DFT results

SiHCl$_3$ on β-Si$_3$N$_4$(0001) (6.0 F/nm², 6.0 NH/nm²), coverage 0.67 per nm², intact | RPBE-D3//r2SCAN+rVV10 (remark: not checked against measurements) | adsorption energy (negative if bound) -0.38 eV
pristine Cu(111), reaction HBpin → C6H12BO2* + H* (by C-H scission; HBpin = pinacolborane), 0.88 nm² cell, gas at 10 Pa | transition-state theory on rev-vdW-DF2//r2SCAN+rVV10 (remark: this method missed its lab check on sticking probabilities; assumes that the H is carried off; with estimated vibrations) | log10 of the net rate per site in s⁻¹, ignoring competing reactions (150 °C) -10.5 | log10 of the net rate per site in s⁻¹, ignoring competing reactions (250 °C) -8.4 | log10 of the net rate per site in s⁻¹, ignoring competing reactions (350 °C) -6.9 | log10 of the net rate per site in s⁻¹, ignoring competing reactions (450 °C) -5.9